First-principles data

formula, symmetry, theory, remark, result
SrIrRhS6, "P312, trigonal", HISS, doubtful: it relaxed to a cell whose proportions differ from the given one's by over 8%, DOS within ~0.2 eV of E_F 0.337 states/eV per atom
CuAlSeTe, "I212121, orthorhombic", DFT (r2SCAN), doubtful, "orientationally averaged electronic relative permittivity ε_r,∞ 7.846; zero-frequency electronic refractive index (directional average) 2.801"
Ag3Si2, "R-3m, rhombohedral", DFT (r2SCAN), -, wavenumber of the lowest-lying optical phonon at the Brillouin zone centre (negative if imaginary) 50.72 cm⁻¹
K2LiP, "R3m, rhombohedral", HSEsol, -, average volume per atom 28.1 Å³ per atom
ordered Mg0.25Zn0.5Cd0.25Te0.5Se0.5, "Pm, monoclinic", PET-MAD-S 1.6+D3(BJ) (machine-learned potential), -, average volume per atom 27.6 Å³ per atom
MgHg6Se5Te2, R3m, DFT (r2SCAN), -, average volume per atom 30.9 Å³ per atom
Sr2CoCu, R3m, DFT-PBEsol, without LO-TO splitting, highest phonon wavenumber at q = 0 (without LO–TO splitting) 239 cm⁻¹
TaW2, "Cmmm, orthorhombic", DFT-PBEsol, -, "DOS within ~0.2 eV of E_F 0.424 states/eV per atom; intraband plasma frequency ω_p (isotropic average) 7.287 eV; product of resistivity and electron mean free path, averaged over directions 8.661 10⁻¹⁶ Ω m²"